{"formula": "Li2SnS3", "sg": "C2/c", "xc": "DD-RSH-CAM with spin-orbit coupling", "theoretical E_g^dir − E_g (DD-RSH-CAM) [eV]": 0.03}
{"formula": "rhombohedral perovskite CsGeCl3", "xc": "DD-RSH-CAM with spin-orbit coupling", "theoretical E_g^dir − E_g (DD-RSH-CAM) [eV]": 0.00}
{"formula": "LiGeBr3", "sg": "R-3", "xc": "DD-RSH-CAM with spin-orbit coupling", "theoretical E_g^dir − E_g (DD-RSH-CAM) [eV]": 0.00}
{"formula": "Na3CH2Cl3", "sg": "Cmme", "xc": "DD-RSH-CAM", "theoretical E_g^dir − E_g (DD-RSH-CAM) [eV]": 0.00}
{"formula": "B1 CaTe", "xc": "DD-RSH-CAM with spin-orbit coupling", "theoretical E_g^dir − E_g (DD-RSH-CAM) [eV]": 1.30}
{"formula": "LiMgI3", "sg": "P-31m", "xc": "DD-RSH-CAM with spin-orbit coupling", "theoretical E_g^dir − E_g (DD-RSH-CAM) [eV]": 0.00}
{"formula": "ZnBeS2", "sg": "Pmc2_1", "xc": "DD-RSH-CAM with spin-orbit coupling", "theoretical E_g^dir − E_g (DD-RSH-CAM) [eV]": 0.10}
{"formula": "Na5(N3)Cl4", "sg": "C2/m", "xc": "DD-RSH-CAM", "theoretical E_g^dir − E_g (DD-RSH-CAM) [eV]": 0.00}
{"formula": "AgCdInS3", "sg": "R3m", "xc": "DD-RSH-CAM with spin-orbit coupling", "theoretical E_g^dir − E_g (DD-RSH-CAM) [eV]": 0.02}
{"formula": "NaLi4Cl5", "sg": "R-3m", "xc": "DD-RSH-CAM", "theoretical E_g^dir − E_g (DD-RSH-CAM) [eV]": 0.00}
{"formula": "Cd2OF2", "sg": "P-3m1", "xc": "DD-RSH-CAM with spin-orbit coupling", "theoretical E_g^dir − E_g (DD-RSH-CAM) [eV]": 0.02}
{"formula": "PbCd(BO3)2", "sg": "R-3", "xc": "DD-RSH-CAM with spin-orbit coupling", "theoretical E_g^dir − E_g (DD-RSH-CAM) [eV]": 0.51}
{"formula": "ZnSe", "sg": "P-3m1", "xc": "DD-RSH-CAM with spin-orbit coupling", "theoretical E_g^dir − E_g (DD-RSH-CAM) [eV]": 0.00}